First-principles data

When an unsupported (011) nanosheet comprising 8 cationic layers of orthorhombic Pca21-Hf0.5Zr0.5O2 (polar axis c, Hf and Zr in alternate planes, with 3 NH3 taken up on each face per 37 Å² cell) is calculated with one-shot HSE06 on r2SCAN+rVV10 orbitals and geometries (remark: not checked against measurements; includes the effect of the field from its faces' net charge; rough, as the bare film leaves this phase), the adsorption energy per NH3 relative to the bare film (negative if favorable) is -0.535 eV.